Calculated properties

Calculations on SrGeV2O8 (C2/c) with r2SCAN meta-GGA yield an optical permittivity ε_opt of 3.61, an ionic dielectric constant of 5.77, a RI of 1.90, a birefringence Δn of 0.091, an optical reflectivity at photon energies below E_g of 0.096 and an electronic part of the polarisability (α_el) of 18.3 Å³ per formula unit. With r2SCAN meta-GGA, we obtain for calcium gallate (CaGa2O4) (Pna21) a largest ω_LO among the polar modes of 792 1/cm. With r2SCAN meta-GGA, we obtain for CuMnZrS4 (Imma) (at 300 K) a frequency at 50% cumulative lattice thermal conductivity for 100 nm grains of 51 1/cm and a frequency at 90% cumulative lattice thermal conductivity for 100 nm grains of 143 1/cm. With r2SCAN meta-GGA, we obtain for C49 hafnium digermanide a free-carrier plasma frequency of 3.9 eV, an rms electron speed at E_F of 0.63 ×10⁶ m/s, an electron–phonon coupling-weighted log-average phonon energy ħω_log of 16 meV, an Allen–Dynes root-mean-square phonon frequency ω_2 of 19 meV, a λ⟨(ħω)²⟩ of 120 meV² and a phonon energy at 50% of the integrated e-ph coupling strength λ of 16 meV. With r2SCAN meta-GGA, we obtain for IrO12Sc6 (R-3) (T = 600 K) a frequency at 50% cumulative lattice thermal conductivity for 100 nm grains of 84 1/cm and a frequency at 90% cumulative lattice thermal conductivity for 100 nm grains of 314 1/cm. With r2SCAN+rVV10, we obtain for rubidium hexabromouranate(V) (RbUBr6) (R-3) a one-dimensional r.m.s. amplitude of vibration of rubidium atoms at 298 K of 0.247 Å, a one-dimensional r.m.s. amplitude of vibration of uranium atoms at 298 K of 0.136 Å and a one-dimensional r.m.s. amplitude of vibration of bromine atoms at 298 K of 0.184 Å. With HSE06 + SOC, we obtain for electrons in BaSrF4 (I41/amd) a (PF/τ)_max (300 K) of 3.0 ×10¹⁰ W/(m K² s), a (PF/τ)_max (600 K) of 8.3 ×10¹⁰ W/(m K² s) and a (PF/τ)_max (900 K) of 15 ×10¹⁰ W/(m K² s). With r2SCAN meta-GGA, we obtain for CuGe2P3 (Cc) a root mean square displacement (RMSD) of Cu along the crystallographic a axis at 298 K of 0.090 Å, an rms displacement of Cu along the b axis at 298 K of 0.091 Å, a √⟨u_c²⟩ of Cu at 298 K of 0.091 Å, a root mean square displacement (RMSD) of Ge along the crystallographic a axis at 298 K of 0.079 Å, an rms displacement of Ge along the b axis at 298 K of 0.079 Å and a √⟨u_c²⟩ of Ge at 298 K of 0.080 Å. Calculations on valence-band holes in AsBiSr3 (Pmmn) with r2SCAN + SOC (remark: The undoped crystal's own electrons and holes change the coefficient by 10 μV/K or more up to 10¹⁹ per cm³ at 900 K, and the second set's often at heavier doping and lower temperature too. Those values hang on the gap, and on giving electrons and holes the same relaxation time. r2SCAN usually makes a gap too narrow. HSE06 gives these bands a gap of 0.89 eV) yield a 300 K Seebeck coefficient when doped to 1e+18 carriers per cubic centimeter of 471 uV/K, a 300 K Seebeck coefficient when doped to 1e+19 carriers per cubic centimeter of 276 uV/K, a 300 K Seebeck coefficient when doped to 1e+20 carriers per cubic centimeter of 103 uV/K and a 300 K Seebeck coefficient when doped to 1e+21 carriers per cubic centimeter of 55 uV/K. With r2SCAN+rVV10, we obtain for ZnInGaTeSe3 (P1) (at 600 K) a lattice contribution to the thermal conductivity of 2.6 W/(m K), a κ_lat without phonon-isotope scattering of 2.6 W/(m K), a κ_lat (grain size 100 nm) of 1.7 W/(m K), a phononic thermal diffusivity of 1.7 mm²/s, a C_V per unit volume of 1.51 MJ/(m³ K) and an anharmonic phonon line width in % of frequency (heat-capacity-weighted average) of 2.4. Calculations on valence-band holes in rubidium difluorophosphate (RbPO2F2) (Pnma) with HSE06 + SOC (remark: The holes are so heavy that they may hop rather than move in bands, which the calculation assumes) yield a 600 K Seebeck coefficient when doped to 1e+18 carriers per cubic centimeter of 810 uV/K, a 600 K Seebeck coefficient when doped to 1e+19 carriers per cubic centimeter of 611 uV/K, a 600 K Seebeck coefficient when doped to 1e+20 carriers per cubic centimeter of 413 uV/K and a 600 K Seebeck coefficient when doped to 1e+21 carriers per cubic centimeter of 211 uV/K. With r2SCAN meta-GGA, we obtain for ZnBeSe2 (I-42d) (at 300 K) a phonon frequency below which 50% of the heat is carried of 50 1/cm and a phonon frequency below which 90% of the heat is carried of 142 1/cm. With r2SCAN and r2SCAN+rVV10, we obtain for BeHgTe2 (Cm) a highest linear electro-optical (Pockels) coefficient of 10.0 pm/V, a max. electro-optic FOM (n³r) of 300 pm/V and a maximum electro-optic figure of merit n³r/ε (ε along the field) of 19.4 pm/V. With HSE06 + SOC, we obtain for Ba3N2Sb2Sr3 (P63/mmc) a Seebeck coefficient at zero doping and 600 K with 1/τ(E) ∝ DOS(E) of 703 uV/K and a Seebeck coefficient at zero doping and 900 K with 1/τ(E) ∝ DOS(E) of 429 uV/K. Calculations on As2IrSi3 (P1) (T = 300 K) with r2SCAN meta-GGA yield a lattice contribution to the thermal conductivity of 18 W/(m K), a κ_lat without phonon-isotope scattering of 18 W/(m K), a κ_lat (grain size 100 nm) of 7.3 W/(m K), a phononic thermal diffusivity of 8.9 mm²/s, a C_V per unit volume of 1.98 MJ/(m³ K) and an anharmonic phonon line width in % of frequency (heat-capacity-weighted average) of 0.42. Calculations on aluminum monoselenide (AlSe) (P-6m2) with r2SCAN+rVV10 and r2SCAN yield a Fröhlich coupling constant α for electrons of 0.595, an e⁻ polaron binding energy of 25 meV, an e⁻ polaron eff. mass of 0.80 m_e, a dimensionless Fröhlich hole–phonon coupling constant of 0.695, a hole polaron binding energy of 30 meV and an effective mass of the hole polaron of 0.68 m_e. Calculations on CsC10 (Im-3) (at 600 K) with r2SCAN meta-GGA yield a phonon frequency below which 50% of the heat is carried of 39 1/cm and a phonon frequency below which 90% of the heat is carried of 75 1/cm. With r2SCAN meta-GGA, we obtain for CdO5Se2 (C2/c) a Se–O nearest-neighbor distance of 1.66 Å and a Cd–O nearest-neighbor distance of 2.27 Å. With HSE06 + SOC, we obtain for electrons as charge carriers in α-lithium nitridovanadate a 300 K Seebeck coefficient when doped to 1e+18 carriers per cubic centimeter of -584 uV/K, a 300 K Seebeck coefficient when doped to 1e+19 carriers per cubic centimeter of -386 uV/K, a 300 K Seebeck coefficient when doped to 1e+20 carriers per cubic centimeter of -193 uV/K and a 300 K Seebeck coefficient when doped to 1e+21 carriers per cubic centimeter of -48 uV/K. With r2SCAN + SOC, we obtain for lead(IV) sulfide (PbS2) (Pa-3) (remark: The undoped crystal's own electrons and holes change the coefficient by 10 μV/K or more up to 10¹⁹ per cm³ at 900 K, and the second set's often at heavier doping and lower temperature too. Those values hang on the gap, and on giving electrons and holes the same relaxation time. r2SCAN usually makes a gap too narrow. HSE06 gives these bands a gap of 1.00 eV) a S (undoped, 600 K) of 429 uV/K and a S (undoped, 900 K) of 321 uV/K. With r2SCAN+U, we obtain for CoInO6Te (P312) (T = 600 K) a lattice contribution to the thermal conductivity of 9.0 W/(m K), a κ_lat without phonon-isotope scattering of 9.1 W/(m K), a κ_lat (grain size 100 nm) of 6.0 W/(m K), a phononic thermal diffusivity of 2.7 mm²/s, a C_V per unit volume of 3.39 MJ/(m³ K) and an anharmonic phonon line width in % of frequency (heat-capacity-weighted average) of 1.5. Calculations on valence-band holes in mercurous sulfate (Hg2SO4) (P2/c) with HSE06 + SOC yield a 600 K Seebeck coefficient when doped to 1e+18 carriers per cubic centimeter of 516 uV/K, a 600 K Seebeck coefficient when doped to 1e+19 carriers per cubic centimeter of 320 uV/K, a 600 K Seebeck coefficient when doped to 1e+20 carriers per cubic centimeter of 143 uV/K and a 600 K Seebeck coefficient when doped to 1e+21 carriers per cubic centimeter of 48 uV/K. Calculations on manganese thiogallate (MnGa2S4) (I-4) with r2SCAN and HSE06 yield an optical permittivity ε_opt of 5.12, an ionic dielectric constant of 2.96, a RI of 2.26, a birefringence Δn of 0.013, an optical reflectivity at photon energies below E_g of 0.150 and an electronic part of the polarisability (α_el) of 21.1 Å³ per formula unit. Calculations on half-Heusler AlGeLi with HSE06 + SOC yield a Seebeck coefficient at zero doping and 300 K with 1/τ(E) ∝ DOS(E) of 67 uV/K, a Seebeck coefficient at zero doping and 600 K with 1/τ(E) ∝ DOS(E) of -31 uV/K and a Seebeck coefficient at zero doping and 900 K with 1/τ(E) ∝ DOS(E) of -45 uV/K.